Simulation summary

Formula; System; Method; Remark; Result
hydrogen-terminated Ge(110) surface; reaction GeCl2(g) + H* → GeHCl2* (insertion in a surface bond) at a surface Ge atom, 1.36 nm² cell; transition-state theory on rev-vdW-DF2//r2SCAN+rVV10; not checked against measurements; "log10(rate/s⁻¹) per free site from the gas at 1 Torr, 300 °C -4.9; log10(rate/s⁻¹) per free site from the gas at 1 Torr, 400 °C -4.0; log10(rate/s⁻¹) per free site from the gas at 1 Torr, 500 °C -3.2; log₁₀ of the first-order rate constant for reaction from the adsorbed state, in s⁻¹, at 300 °C 1.9; log₁₀ of the first-order rate constant for reaction from the adsorbed state, in s⁻¹, at 400 °C 3.5; log₁₀ of the first-order rate constant for reaction from the adsorbed state, in s⁻¹, at 500 °C 4.6"
Si(100)-2×1 with both atoms of every dimer capped by a single H; reaction Si-H* + MoCl5 → Si-MoCl4* + HCl (ligand exchange on a hydrogen-ended surface), 1.18 nm² cell; transition-state theory on rev-vdW-DF2//r2SCAN+rVV10; not checked against measurements; "log10(rate/s⁻¹) per free site from the gas at 1 Torr, 100 °C -0.3; log10(rate/s⁻¹) per free site from the gas at 1 Torr, 200 °C -0.2; log10(rate/s⁻¹) per free site from the gas at 1 Torr, 300 °C -0.1; log10(rate/s⁻¹) per free site from the gas at 1 Torr, 400 °C 0.0; log₁₀ of the first-order rate constant for reaction from the adsorbed state, in s⁻¹, at 100 °C 3.6; log₁₀ of the first-order rate constant for reaction from the adsorbed state, in s⁻¹, at 200 °C 5.5"
monolayer WS2; etch step ClF3(g) → ClF2 (near the surface, with no covalent bond to it) + F (on 1 S), where the ClF2 is held as an anion (ClF3 breaking its Cl-F bond), 1.39 nm² cell; transition-state theory on HSE06-D3(BJ)//r2SCAN+rVV10; not checked against measurements; "log10(r/s⁻¹) for barrier crossing per vacant site from the gas at 1 Torr and 25 °C -6.0; log10(r/s⁻¹) for barrier crossing per vacant site from the gas at 1 Torr and 250 °C -2.5; log10(r/s⁻¹) for barrier crossing per vacant site from the gas at 1 Torr and 600 °C -0.4; base-10 logarithm of the first-order rate constant in s⁻¹ for reaction of the adsorbed reactant at 25 °C 0.1; base-10 logarithm of the first-order rate constant in s⁻¹ for reaction of the adsorbed reactant at 250 °C 5.6; base-10 logarithm of the first-order rate constant in s⁻¹ for reaction of the adsorbed reactant at 600 °C 8.6"
OH-terminated SiO2(101) (α-cristobalite, single silanols, 4.9 OH nm⁻²); etch step (*O)3Si(OCH3) + HF(g) → (*O)2SiF(OCH3) + *OH (HF breaking the Si-O back bond), 1.63 nm² cell; transition-state theory on HSE06-D3(BJ)//r2SCAN+rVV10 with a CCSD(T) cluster correction; r2SCAN+rVV10 missed its lab check on barriers; "log10(r/s⁻¹) for barrier crossing per vacant site from the gas at 1 Torr and 250 °C -8.3; log10(r/s⁻¹) for barrier crossing per vacant site from the gas at 1 Torr and 600 °C -4.0; base-10 logarithm of the first-order rate constant in s⁻¹ for reaction of the adsorbed reactant at 25 °C -16.2; base-10 logarithm of the first-order rate constant in s⁻¹ for reaction of the adsorbed reactant at 250 °C -3.9; base-10 logarithm of the first-order rate constant in s⁻¹ for reaction of the adsorbed reactant at 600 °C 2.7"
amorphous InGaZnO4 with 6.9 OH per nm²; "reaction O-GaCl2* + H2O → O-GaCl(OH)* + HCl (co-reactant's ligand exchange; following O-H* + GaCl3 → O-GaCl2* + HCl; the grafted Ga is bonded to one O and one OH of the surface), 1.16 nm² cell"; transition-state theory on rev-vdW-DF2//r2SCAN+rVV10; "r2SCAN+rVV10 missed its lab check on barriers; one patch of a glass that a learned potential made; the barrier may be largely the molecule's release from another site; the products lie above the transition state"; "log10(r/s⁻¹) per free site from the gas at 1 Torr and 100 °C -0.7; log10(r/s⁻¹) per free site from the gas at 1 Torr and 200 °C -0.1; log10(r/s⁻¹) per free site from the gas at 1 Torr and 300 °C 0.4; log10(r/s⁻¹) per free site from the gas at 1 Torr and 400 °C 0.7; log10 of the first-order rate constant in s⁻¹ for barrier crossing from the adsorbed state at 100 °C 0.5; log10 of the first-order rate constant in s⁻¹ for barrier crossing from the adsorbed state at 200 °C 3.2"
clean Si(001)-(2×1); "reaction PH3(g) → PH2* + H* (dissociative adsorption; PH2 goes to the Si atom and H to the Ge atom) at the two atoms of one dimer (bare Si and bare Ge), 2.36 nm² cell"; transition-state theory on HSE06-D3(BJ)//r2SCAN+rVV10; r2SCAN+rVV10 missed its lab check on barriers; "log10(rate/s⁻¹) per free site from the gas at 1 Torr, 600 °C 4.7; log10(rate/s⁻¹) per free site from the gas at 1 Torr, 800 °C 4.3; log10(rate/s⁻¹) per free site from the gas at 1 Torr, 1000 °C 4.1; log₁₀ of the first-order rate constant for reaction from the adsorbed state, in s⁻¹, at 400 °C 5.7; log₁₀ of the first-order rate constant for reaction from the adsorbed state, in s⁻¹, at 600 °C 7.2; log₁₀ of the first-order rate constant for reaction from the adsorbed state, in s⁻¹, at 800 °C 8.3"
β-phase Si3N4 (0001) surface functionalized with NH2 at 6.0 groups/nm² and NH at 6.0 groups/nm²; etch step (*N)2(*NH)Si(OCH3) + HF(g) → (*N)2SiF(OCH3)···*NH2 (HF adding across the Si-N back bond (to *NH)), 1.50 nm² cell; transition-state theory on r2SCAN+rVV10; this method missed its lab check on barriers; "log10(r/s⁻¹) for barrier crossing per vacant site from the gas at 1 Torr and 250 °C -4.2; log10(r/s⁻¹) for barrier crossing per vacant site from the gas at 1 Torr and 600 °C -1.6; base-10 logarithm of the first-order rate constant in s⁻¹ for reaction of the adsorbed reactant at 25 °C -11.6; base-10 logarithm of the first-order rate constant in s⁻¹ for reaction of the adsorbed reactant at 250 °C -1.3; base-10 logarithm of the first-order rate constant in s⁻¹ for reaction of the adsorbed reactant at 600 °C 4.2"
bare (10-10) face of hexagonal wurtzite ZnO; ligand transfer O* + CCl4 → O-CCl3* + Cl*, which hands Cl to a top Zn atom (originally bonded to 3 O), 1.34 nm² cell; transition-state theory on HSE06-D3(BJ)//r2SCAN+rVV10; not checked against measurements; "log10(rate/s⁻¹) per free site, from the gas at 1 Torr and 150 °C -2.6; log10(rate/s⁻¹) per free site, from the gas at 1 Torr and 250 °C -1.7; log10(rate/s⁻¹) per free site, from the gas at 1 Torr and 350 °C -1.0; log10 of the first-order rate constant in s⁻¹ for reaction of the adsorbed reactant at 150 °C -0.2; log10 of the first-order rate constant in s⁻¹ for reaction of the adsorbed reactant at 250 °C 2.3; log10 of the first-order rate constant in s⁻¹ for reaction of the adsorbed reactant at 350 °C 4.0"
AlN(10-10) with full NH2 coverage of the surface Al sites and full H coverage of the surface N sites (one per site); "reaction N-AlEt2* + H → N-AlEt* + C2H6 (ligand's removal by a hydrogen atom; following N-H* + AlEt3 → N-AlEt2* + C2H6; the grafted Al is bonded to one N and one NH2 of the surface), 0.93 nm² cell"; transition-state theory on HSE06-D3(BJ)//r2SCAN+rVV10; not checked against measurements; "log10(rate/s⁻¹) per free site from the gas at 1 Torr, 100 °C -4.0; log10(rate/s⁻¹) per free site from the gas at 1 Torr, 200 °C -2.1; log10(rate/s⁻¹) per free site from the gas at 1 Torr, 300 °C -0.8; log10(rate/s⁻¹) per free site from the gas at 1 Torr, 400 °C 0.1"
clean Si(001)-2×1 with one Sn atom at the nearest top-layer site of the same type, not bonded to the site; reaction SiH4(g) → SiH3* + H* (dissociative adsorption) at the two atoms of one dimer (bare Si and bare Si), 2.36 nm² cell; transition-state theory on HSE06-D3(BJ)//r2SCAN+rVV10; r2SCAN+rVV10 missed its lab check on barriers; "log10(rate/s⁻¹) per free site from the gas at 1 Torr, 400 °C 3.9; log10(rate/s⁻¹) per free site from the gas at 1 Torr, 600 °C 3.7; log10(rate/s⁻¹) per free site from the gas at 1 Torr, 800 °C 3.6; log10(rate/s⁻¹) per free site from the gas at 1 Torr, 1000 °C 3.6; log₁₀ of the first-order rate constant for reaction from the adsorbed state, in s⁻¹, at 400 °C 10.0; log₁₀ of the first-order rate constant for reaction from the adsorbed state, in s⁻¹, at 600 °C 10.4"
4H-SiC (000-1) surface with the remaining sites H-covered; reaction SiCl4(g) → SiCl3* + Cl* (dissociative adsorption) at two neighbouring top atoms (bare C and bare C), 0.98 nm² cell; transition-state theory on HSE06-D3(BJ)//r2SCAN+rVV10; "r2SCAN+rVV10 missed its lab check on barriers; a spin crossing wasn't calculated"; "log10(rate/s⁻¹) per free site from the gas at 1 Torr, 1100 °C 0.0; log10(rate/s⁻¹) per free site from the gas at 1 Torr, 1350 °C 0.5; log10(rate/s⁻¹) per free site from the gas at 1 Torr, 1600 °C 0.8; log₁₀ of the first-order rate constant for reaction from the adsorbed state, in s⁻¹, at 1100 °C 8.4; log₁₀ of the first-order rate constant for reaction from the adsorbed state, in s⁻¹, at 1350 °C 9.0; log₁₀ of the first-order rate constant for reaction from the adsorbed state, in s⁻¹, at 1600 °C 9.5"
hydrogen-terminated GaN(0001) surface; "reaction GaCl3(g) + H* → GaCl2* + HCl(g) (exchange with a surface group; the molecule's Cl atom bonds to the surface group's H atom, and the rest of the molecule stays on the surface) at a surface Ga atom, H on three top atoms in four, 1.05 nm² cell"; transition-state theory on HSE06-D3(BJ)//r2SCAN+rVV10; "not checked against measurements; a lower path may exist"; "log10(rate/s⁻¹) per free site from the gas at 1 Torr, 700 °C 2.5; log10(rate/s⁻¹) per free site from the gas at 1 Torr, 900 °C 2.5; log10(rate/s⁻¹) per free site from the gas at 1 Torr, 1100 °C 2.4; log₁₀ of the first-order rate constant for reaction from the adsorbed state, in s⁻¹, at 700 °C 5.0; log₁₀ of the first-order rate constant for reaction from the adsorbed state, in s⁻¹, at 900 °C 6.5; log₁₀ of the first-order rate constant for reaction from the adsorbed state, in s⁻¹, at 1100 °C 7.5"
clean Si(001)-(2×1); "reaction Si2H6(g) → Si2H5* + H* (dissociative adsorption; Si2H5 goes to the Ga atom and H to the Si atom) at the two atoms of one dimer (bare Si and bare Ga), 2.36 nm² cell"; transition-state theory on RPBE//r2SCAN+rVV10; "r2SCAN+rVV10 missed its lab check on barriers; one fragment hasn't reached its own site"; "log10(rate/s⁻¹) per free site from the gas at 1 Torr, 400 °C -2.3; log10(rate/s⁻¹) per free site from the gas at 1 Torr, 600 °C -1.3; log10(rate/s⁻¹) per free site from the gas at 1 Torr, 800 °C -0.5; log10(rate/s⁻¹) per free site from the gas at 1 Torr, 1000 °C 0.0"
fluorinated α-Al2O3(0001) with 15.3 F/nm²; ligand transfer F* + SiCl3(CH3) → Cl* + SiFCl2(CH3), which hands Cl to a top Al atom (originally bonded to 3 O and 3 F), 1.37 nm² cell; transition-state theory on RPBE//r2SCAN+rVV10; "r2SCAN+rVV10 missed its lab check on barriers; a higher saddle may lie on the way; a surface atom is also pulled from its site"; "log10(rate/s⁻¹) per free site, from the gas at 1 Torr and 150 °C -30.2; log10(rate/s⁻¹) per free site, from the gas at 1 Torr and 250 °C -24.1; log10(rate/s⁻¹) per free site, from the gas at 1 Torr and 350 °C -20.0"
(100) surface of HfF4; ligand transfer F* + GeCl4 → Cl* + GeFCl3, which hands Cl to a top Hf atom (originally bonded to 6 F), 1.52 nm² cell; transition-state theory on ωB97M-V//r2SCAN+rVV10; "r2SCAN+rVV10 missed its lab check on barriers; the products lie above the transition state"; "log10(rate/s⁻¹) per free site, from the gas at 1 Torr and 150 °C -1.6; log10(rate/s⁻¹) per free site, from the gas at 1 Torr and 250 °C -1.2; log10(rate/s⁻¹) per free site, from the gas at 1 Torr and 350 °C -1.0; log10 of the first-order rate constant in s⁻¹ for reaction of the adsorbed reactant at 150 °C 3.2; log10 of the first-order rate constant in s⁻¹ for reaction of the adsorbed reactant at 250 °C 4.8; log10 of the first-order rate constant in s⁻¹ for reaction of the adsorbed reactant at 350 °C 5.9"